{"compound": "CoNi5Pd2", "space_group": "Immm, no. 71", "method": "r2SCAN", "E_f [eV per atom]": 0.07}
{"compound": "UTeBr3", "space_group": "P2/c, no. 13", "method": "r2SCAN+rVV10", "E_f [eV per atom]": -1.30}